DFT results

NaY(CO3)2 (sodium yttrium carbonate) [P-4m2]
functional: r²SCAN
enthalpy of formation: -2.3 eV atom⁻¹